According to r2SCAN meta-GGA, the (10-17) surface of Li6LaAs3 in R-3m has a surface energy of 0.69 J/m². According to r2SCAN meta-GGA, a (0001)-oriented surface of Ga2IrO6 in P321 (remark: may be polar) has a surface energy of 1.06 J/m². According to r2SCAN meta-GGA, a (10-10)-oriented surface of Fe3Ni17Ge4 in P-62m has a surface energy of 2.00 J/m². According to r2SCAN+U+rVV10, a (301)-oriented surface of CdMnGeO4 in Pnma has a surface energy of 1.07 J/m².